Calculated properties

Formula & System & Method & Remark & ⁶⁷Zn C_Q [MHz] \\
\hline
reduced-density amorphous InGaZnO$_{4}$ (ρ = 4.75 g cm⁻³) & Zn atom (bonded to 4 O; 3.36 Å from the defect) at an O vacancy holding one H (charge -1; as H on metal; the missing O was bonded to 2 In and 1 Ga; nearest metals Ga at 1.9 Å, In at 2.0 Å, In at 2.2 Å, Zn at 3.3 Å and Zn at 3.4 Å) & LAK on r²SCAN geometries & such values missed their lab check; a learned potential made the glass; the structure isn't a minimum in HSE06; metals trap two of the electrons, and in HSE06 such forms are almost never as stable as charge +1 & 20.9 \\